Computed values

1. MgNb2O4 (space group Pbcm, orthorhombic): HSE06 calculated min. direct gap 2.37 eV, bandgap calculated with spin–orbit coupling (SOC) 2.03 eV, mass per unit volume 5.79 g cm⁻³, ΔE vs. competing phases 32 meV/atom
2. Fe2TiGa (space group Fm-3m), (311) surface: r²SCAN surface energy γ 1.84 J/m^2
3. Hf3TiO8 (space group P-1): r²SCAN ΔEf -3.65 eV per atom
4. TiWCu (space group P4/nmm, tetragonal): r²SCAN mass per unit volume 11.23 g cm⁻³, ΔE vs. competing phases -7 meV/atom, cohesive energy 5.64 eV per atom, density of states at the Fermi level 0.50 per eV per atom